{"formula": "Cl8Na2NpSr", "sg": "P2/m", "xc": "r2SCAN+rVV10 shifted to the HSE06 gap", "direct-transition absorption onset at α = 1 × 10⁴ cm⁻¹ [eV]": 3.08, "calculated optical absorption onset relative to E_g [eV]": 0.11, "direct-transition absorption onset at α = 10 × 10⁴ cm⁻¹ [eV]": 4.20, "direct contribution to the absorption coefficient at 589 nm [per μm]": 0.00, "η_max of an ideal 0.5 μm thick solar cell (direct transitions only) [%]": 2.9}
{"formula": "Ni2(SeO3)(SeO4)", "sg": "Cm", "xc": "r2SCAN+U+rVV10 shifted to the HSE06 gap", "direct-transition absorption onset at α = 1 × 10⁴ cm⁻¹ [eV]": 4.98, "calculated optical absorption onset relative to E_g [eV]": 0.05, "direct-transition absorption onset at α = 10 × 10⁴ cm⁻¹ [eV]": 5.16, "direct contribution to the absorption coefficient at 589 nm [per μm]": 0.00, "η_max of an ideal 0.5 μm thick solar cell (direct transitions only) [%]": 0.0}
{"formula": "C28H32N6", "sg": "P-1", "xc": "r2SCAN+rVV10 shifted to the HSE06 gap", "direct-transition absorption onset at α = 1 × 10⁴ cm⁻¹ [eV]": 4.52, "calculated optical absorption onset relative to E_g [eV]": 0.02, "direct-transition absorption onset at α = 10 × 10⁴ cm⁻¹ [eV]": 5.51, "direct contribution to the absorption coefficient at 589 nm [per μm]": 0.00, "η_max of an ideal 0.5 μm thick solar cell (direct transitions only) [%]": 0.0}
{"formula": "Br5CdLiRb2", "sg": "Cmc21", "xc": "r2SCAN+rVV10 shifted to the HSE06 gap", "direct-transition absorption onset at α = 1 × 10⁴ cm⁻¹ [eV]": 4.36, "calculated optical absorption onset relative to E_g [eV]": 0.22, "direct-transition absorption onset at α = 10 × 10⁴ cm⁻¹ [eV]": 5.09, "direct contribution to the absorption coefficient at 589 nm [per μm]": 0.00, "η_max of an ideal 0.5 μm thick solar cell (direct transitions only) [%]": 0.0}